{"compound": "non-crystalline Si₃N₄ with 4.3 surface NH₂ and 4.3 surface NH per square nanometer", "system": "reaction N-H* + HfCpCl3 → N-Hf(C5H5)Cl2* + HCl (HfCpCl3 = trichloro(cyclopentadienyl)hafnium) at a full inhibitor layer of acetic acid (bound by AcOH + NH2* → C2H3O2* + NH3; 4.3 per nm²), less one molecule per cell,, supercell area 1.16 nm², p_gas = 10 Pa", "method": "transition-state theory on r2SCAN+rVV10", "remark": "not checked against measurements; its edge-sharing tetrahedra may be unusually reactive; one patch of a glass that a learned potential made; the slab has a lower form; with estimated vibrations", "common logarithm of the net per-site reaction rate in s⁻¹ at 150 °C, competition from other reactions ignored": -8.7, "common logarithm of the net per-site reaction rate in s⁻¹ at 250 °C, competition from other reactions ignored": -6.0, "common logarithm of the net per-site reaction rate in s⁻¹ at 350 °C, competition from other reactions ignored": -5.5}
{"compound": "gaseous Sc(OH)3", "system": "name: trihydroxoscandium", "method": "binary-encounter-Bethe (BEB) theory on Hartree-Fock orbitals with an ωB97M-V threshold", "remark": "not checked against measurements; Hartree-Fock's electronic state may differ from DFT's", "σ_ion (total, electron impact, 100 eV) [Å²]": 8.76, "σ_ion (total, electron impact, 200 eV) [Å²]": 7.53, "σ_ion (total, electron impact, 500 eV) [Å²]": 4.71, "σ_ion (total, electron impact, 1000 eV) [Å²]": 2.93}
{"compound": "gas-phase dissociation RuCpH(CO)2⁻ → RuCp(CO)2 + H⁻", "method": "ωB97M-V//ωB97X-D3(BJ)", "remark": "not checked against measurements; the ion is at best metastable; a dipole-bound anion wouldn't show in this basis", "energy of dissociation at 0 K [eV]": 2.33}
{"compound": "(Ru_MoV_S) pair in suspended monolayer 2H-MoS₂", "method": "DFT-HSE06", "remark": "may be a broken-symmetry spin state; such sites, shapes and spins missed their lab check", "net magnetic moment from spin at q = 0 [μ_B]": 0.0}
{"compound": "AlN(10-10), with one NH2 on each top Al and one H on each top N, after replacing 6.5 NH2 per nm² by F", "system": "0.93 nm² surface cell", "method": "r2SCAN+rVV10", "surface-modification-induced change in vacuum level relative to the electrostatic potential at the slab center [eV]": 2.49}
{"compound": "amorphous In-Ga oxide (In:Ga = 3:1)", "system": "O atom (neighbours Ga at 2.00 Å (which has 5 O), In at 2.09 Å (5 O), In at 2.14 Å (6 O), In at 2.18 Å (5 O)), defect-free, quenched sample 1", "method": "HSE06 ΔSCF on r2SCAN geometries", "remark": "not checked against measurements; a learned potential made the glass", "O 1s core-level binding energy shift relative to the O average in the defect-free film [eV]": 0.31}
{"compound": "cristobalite-like GeSe₂", "space_group": "I4̄2d", "system": "C incorporated on the Ge sublattice", "method": "r2SCAN+rVV10", "Bader charge of the C atom in charge state 0 [e]": -0.55, "Bader charge of the C atom in charge state -2 [e]": -0.55}
{"compound": "wurtzite Al0.75Sc0.25N with Ga on 16.7% of the cation sites", "system": "(0001) film at +3% biaxial strain, one quasi-random Al28Sc12Ga8N48 cell, uniform polarization reversal through the layered hexagonal structure", "method": "DFT-r2SCAN", "remark": "the same calculation in r2SCAN+rVV10 missed its lab check; real films switch at far lower fields", "intrinsic Ec from the steepest slope of the path (forward) [MV/cm]": 17.9, "homogeneous-switching coercive field from the path's steepest slope, backward [MV/cm]": 17.6}
{"compound": "isolated neutral He–Cu diatomic system", "system": "lowest electronic state found, relative to the separated-atom limit", "method": "scalar-relativistic MP2", "remark": "not checked against measurements", "potential energy of interaction with the atoms 1.2 Å apart [eV]": 3.036, "potential energy of interaction with the atoms 1.3 Å apart [eV]": 1.956, "potential energy of interaction with the atoms 1.4 Å apart [eV]": 1.350, "potential energy of interaction with the atoms 1.5 Å apart [eV]": 0.998, "potential energy of interaction with the atoms 1.6 Å apart [eV]": 0.780, "potential energy of interaction with the atoms 1.8 Å apart [eV]": 0.521}
{"compound": "a-InGaZnO₄ at a low density of 5.24 g/cm³", "system": "O atom (bonded to 1 Ga and 2 Zn; 3.13 Å from the defect) at an O vacancy (charge 0; the missing O was bonded to 1 In, 1 Ga and 1 Zn; nearest metals In at 1.4 Å, Ga at 1.4 Å, Zn at 2.6 Å, Zn at 3.4 Å and Zn at 3.5 Å)", "method": "HSE06 on r2SCAN geometries", "remark": "such values missed their lab check; a learned potential made the glass", "¹⁷O NMR quadrupolar coupling parameter C_Q [MHz]": 4.97}
{"compound": "H₂O* → OH* + H* on Ir(111) already carrying 5.8 × 10¹⁴ O adatoms/cm²", "system": "surface cell area 1.03 nm²", "method": "rev-vdW-DF2", "O-H bond length in the transition state (breaking bond) [Å]": 1.56, "imaginary frequency of the transition state (magnitude, rigid slab) [cm⁻¹]": 563, "Bader charge on the adsorbate in the transition state (net) [e]": -0.18, "zero-point vibrational energy correction to the forward reaction barrier [eV]": -0.18}
{"compound": "F-substituted anatase TiO₂(101), with 2.6 O/nm² of the initially bare surface replaced by 2 F per O", "system": "1.16 nm² surface cell", "method": "RPBE//r2SCAN+rVV10", "surface-modification-induced change in vacuum level relative to the electrostatic potential at the slab center [eV]": 1.01}
{"compound": "wurtzite AlN with 4.17% Ga and 4.17% La on the cation sublattice", "system": "zero stress, one Al₄₄Ga₂La₂N₄₈ special quasirandom structure (SQS)", "method": "DFT-PBEsol", "remark": "the same calculation in r2SCAN+rVV10 missed its lab check", "k_t² [%]": 7.1}
{"compound": "Si(001)-(2×1) slab with the remaining surface sites passivated by hydrogen", "system": "band of the rock of SiH2 bonded to Cl and Ge (one mode per cell) at the reacting site after the step SiH2Cl2(g) → SiH2Cl* + Cl* (at the two atoms of one dimer (bare Si and bare Ge)), cell area 2.4 nm²", "method": "r2SCAN+rVV10", "remark": "not checked against measurements; this method's intensities are noisy on Si and Ge, and weak ones by twofold or more; the product may have lower forms", "per-cell infrared absorption intensity for light polarized normal to the surface [km/mol]": 0.1}
{"compound": "N-Si2 dangling bond near the polar Al₀.₂₅Ga₀.₇₅N/Si₃N₄ interfaces", "system": "4.8 Å into the amorphous Si3N4 from interface 2, the N face, (000-1), of Al0.25Ga0.75N against Si3N4, total charge 0, reaction: N• + H2 → N-H + H", "method": "RPBE", "remark": "one path at one site in one model; not checked against measurements", "relative energy of the initial state (zero: separated neutral dangling bond and H₂ gas molecule) [eV]": 0.84, "relative energy of the transition state (zero: separated neutral dangling bond and H₂ gas molecule) [eV]": 0.85, "EFS − E(DB⁰) − E(H₂, gas) [eV]": 0.59, "reaction energy from isolated reactants to isolated products [eV]": 0.18}
{"compound": "bixbyite In2O3", "space_group": "Ia-3", "system": "interstitial O, charge +1, spin 1/2, about C1 symmetry, nucleus: In with 6 O at 2.08 to 2.21 Å, 3.15 Å from the atom with the most spin", "method": "PBEsol on HSE06 geometries", "indium-115 quadrupole coupling constant eQV_zz/h [MHz]": 156, "net spin within the atom's Voronoi cell [electrons]": -0.001}